According to PBEsol ΔSCF on r2SCAN geometries, Te replacing As in ZB GaAs (charge +1, atom: As with 4 Ga at 2.43 to 2.46 Å, 4.1 Å from the defect) (remark: such values missed their lab check; one k-point can split like atoms by about 0.3 eV) has a core-level As 3d binding-energy shift (relative to the perfect crystal) of 0.26 eV.